zinc blende boron nitride, -1% biaxial strain in the (111) plane by DFT (LDA) → theoretical band gap 4.48 eV [expt.: unstrained BN (zincblende, F-43m): band gap 6.4 eV (300 K)]
Mg3CdZn2Se6 (Cm, #8) by r²SCAN+rVV10 → theoretical band gap 2.21 eV